crystal; case; method; remark; result
native copper oxide modeled as Cu2O(100) with 5.6 bridging OH nm⁻²; RuO4 adsorbed, 1.43 nm² supercell; transition-state theory on HSE06-D3(BJ)//r2SCAN+rVV10; "not checked against measurements; an electron probably moves on adsorption; its electronic state is in doubt"; "Arrhenius activation energy of molecular desorption (250 °C) 1.38 eV; log10 of the rate constant of molecular desorption in s⁻¹ (150 °C) -0.5; log10 of the rate constant of molecular desorption in s⁻¹ (250 °C) 2.7; log10 of the rate constant of molecular desorption in s⁻¹ (350 °C) 4.8; log10 of the rate constant of molecular desorption in s⁻¹ (450 °C) 6.3"
gaseous TiCl3(OMe); name: trichloro(methoxo)titanium; r2SCAN-D4//ωB97X-D3(BJ); not checked against measurements; "vertical ionization energy 10.51 eV; adiabatic ionization energy 10.50 eV; vertical electron affinity 1.06 eV; adiabatic electron affinity 1.81 eV; anion vertical detachment energy 2.27 eV"